- Li2CoTcO4 [C2, No. 5], element: Tc: PBEsol+U+V mean U by linear response 4.43 eV, mean V to the ligands by linear response 0.87 eV, d share of the valence-band top by PBEsol+U+V 25 %
- KUF4 [Pnma, No. 62]: DFT-r2SCAN theoretical least direct gap 1.30 eV
- BaSrCeFeO6 [I-4m2, No. 119]: DFT-r2SCAN magnetic moment 0.00 μB/atom
- kyawthuite (BiSbO4): DFT-r2SCAN shear modulus 64 GPa, Young's modulus 159 GPa
- NaBaP [P-62m, No. 189]: DFT-PBE formation energy -0.81 eV/atom
- KScSn2S6 [C2/m, No. 12]: r2SCAN+rVV10 mass that the first step takes up as O2 3.1 %
- TiICl2 [C2/m, No. 12]: r2SCAN+U+rVV10 energy above competing phases 0 meV/atom
- CaReF6 [Fm-3m]: DFT-r2SCAN largest atomic moment 1.48 μB, magnetisation 0.00 T, lead of parallel spins over the best other order -2 meV per magnetic atom